1. trigonal YScInN₃ [P3m1, No. 156]: r2SCAN meta-GGA effective mass of electrons 0.49 m_0
2. trigonal MgSiAs₂ (magnesium silicon arsenide) [P3m1, No. 156]: GGA-PBE D_calc 3.388 g/cc, average distance from each atom to its closest neighbor 2.405 Å, unit-cell parameter a 4.081 Å, unit cell dimension c 6.871 Å, average distance from the As site to the atoms in its nearest-neighbour shell 2.486 Å